Simulation summary

HSE06 gives K2Ce2NpS6 (C2/m) a calculated band gap Eg of 2.33 eV.

r2SCAN gives Hf7P4 (C2/m) a net magnetic moment μ of 0.04 μB/atom.